When the (11-20) surface of CaRuO3 [R-3c] (8.2 Å film) is calculated with HSE06 hybrid DFT (remark: doubtful), the E_vac − E_VBM is 5.20 eV.
We ran r²SCAN+rVV10 on a (010) slab of NaNiO2 [Pmmn, no. 59] (film thickness 6.8 Å) and found that its E_vac − E_VBM is 4.33 eV.
We ran r²SCAN+D3(BJ) on the (010) surface of Cs3NaTe4 [Immm] (6.5 Å film) and found that its E_vac − E_VBM is 3.04 eV.
When an ultrathin sheet of Hf3S4SeTe [Cm, no. 8] (2L) is calculated with r²SCAN+D3(BJ)-ATM, the E_vac − E_VBM is 5.38 eV.
We ran HISS on an ultrathin sheet of InAlSe3 (remark: doubtful) and found that its E_vac − E_VBM is 7.14 eV.
When a (100) slab of Cd2Hg2ZnSe5 [I-4m2, no. 119] (film thickness 6.4 Å) is calculated with r2SCAN meta-GGA, the E_vac − E_VBM is 5.45 eV.
When a (100) slab of V2AgO6 [P-1, no. 2] (film thickness 13.8 Å) is calculated with r2SCAN meta-GGA (remark: doubtful), the E_vac − E_VBM is 6.95 eV.
When a (110) slab of Cs4KAu5 [P4/mmm, no. 123] (film thickness 8.8 Å) is calculated with HSE06 hybrid DFT, the E_vac − E_VBM is 3.43 eV.
We ran HSEsol on a neutral missing tellurium atom (v_Te) (site 3 of 9) in a sheet of Sc2Bi2Sb2Te9 (supercell size: 30 atoms) (remark: doubtful) and found that its E_vac − E_VBM is 5.11 eV.
We ran r2SCAN meta-GGA on a (010) slab of MgCdS2 [Cm, no. 8] (film thickness 4.1 Å) and found that its E_vac − E_VBM is 6.65 eV.
When an ultrathin sheet of In2Te5(II) [C2/c, no. 15] (3L) is calculated with rVV10, the E_vac − E_VBM is 5.06 eV.
When a (100) slab of GaAl4P2As3 [I-4m2, no. 119] (film thickness 7.9 Å) is calculated with r2SCAN meta-GGA, the E_vac − E_VBM is 5.68 eV.
When a (100) slab of OsSbTe [P2_1/c, no. 14] (film thickness 12.1 Å) is calculated with HSE06 hybrid DFT, the E_vac − E_VBM is 5.04 eV.
We ran DFT-LDA on a (11-20) slab of Pb4SnS4Te [R3m, no. 160] (film thickness 4.2 Å) and found that its E_vac − E_VBM is 4.68 eV.
When a (100) slab of Rb2AgVSe4 [Fddd, no. 70] (film thickness 4.4 Å) is calculated with r2SCAN meta-GGA, the E_vac − E_VBM is 4.12 eV.
We ran HLE16 on a (11-20) slab of Li3CuCl4 [R3m, no. 160] (film thickness 7.6 Å) and found that its E_vac − E_VBM is 7.05 eV.
When the (010) surface of SrSn2Te3 [C2/m] (13.7 Å film) is calculated with DFT (PBEsol), the E_vac − E_VBM is 4.94 eV.
When the (100) surface of La5P4As [Immm] (8.5 Å film) is calculated with DFT (PBEsol), the E_vac − E_VBM is 3.35 eV.
We ran r²SCAN+SOC on the (11-20) surface of CsNdS2 [R-3m] (4.2 Å film) and found that its E_vac − E_VBM is 4.81 eV.
When a (010) slab of Mg2BN2Br [C2/c, no. 15] (film thickness 9.9 Å) is calculated with DFT (PBEsol), the E_vac − E_VBM is 5.26 eV.
When a (010) slab of Ga3N2P [Cmc2_1, no. 36] (film thickness 8.8 Å) is calculated with PBEsol+D3, the E_vac − E_VBM is 5.39 eV.
We ran mBEEF on a (11-20) slab of CaZnSbH [R3m, no. 160] (film thickness 8.6 Å) and found that its E_vac − E_VBM is 4.56 eV.
When the (010) surface of In2GaSb3 [Imm2] (13.5 Å film) is calculated with DFT (PBEsol), the E_vac − E_VBM is 4.45 eV.
When a (110) slab of BaGeP2 [I-42d, no. 122] (film thickness 10.2 Å) is calculated with HISS, the E_vac − E_VBM is 4.67 eV.
We ran MS-B86bl on a (110) slab of KAg3Te2 [C2/m, no. 12] (film thickness 8.6 Å) and found that its E_vac − E_VBM is 3.89 eV.
We ran r²SCAN+rVV10 on the (11-20) surface of BaNiF6 [R-3m] (3.7 Å film) and found that its E_vac − E_VBM is 8.69 eV.
When an ultrathin sheet of ZrSn2SSe5 [Cm, no. 8] (2L) is calculated with r2SCAN meta-GGA, the E_vac − E_VBM is 6.22 eV.
When an ultrathin sheet of ZrSHCl [R3m, no. 160] (2L) is calculated with DFT-LDA (remark: doubtful), the E_vac − E_VBM is 6.88 eV.
We ran r2SCAN meta-GGA on a neutral Br-on-Y antisite in a sheet of YBr3 (32-atom cell) and found that its E_vac − E_VBM is 7.03 eV.
When a (010) slab of Ag2Cr2SiS6 [C2/m, no. 12] (film thickness 10.2 Å) is calculated with HSE06 hybrid DFT (remark: not the ground state), the E_vac − E_VBM is 5.89 eV.
We ran MS-PBEl on an ultrathin sheet of In3Ga3S2Te4 [Cm, no. 8] (3L) and found that its E_vac − E_VBM is 5.19 eV.
We ran r2SCAN meta-GGA on a (11-20) slab of BeHgZn2S4 [R3m, no. 160] (film thickness 7.5 Å) and found that its E_vac − E_VBM is 6.22 eV.